Simulation summary

1. bare Co(0001), surface Co atom (bonded to 9 Co, and to 2 C of the adsorbate; 0.2 Å above the adsorbate-free surface's top heavy atom; one of 2 alike) beside intact adsorbed benzotriazole, coverage 1.19 per nm²: r2SCAN+rVV10 minimum Co–Co bond length 2.42 Å, longest Co–Co bond length 2.59 Å, length of the shortest cobalt–carbon bond to the adsorbate 2.12 Å, longest Co–C bond length to the adsorbate 2.25 Å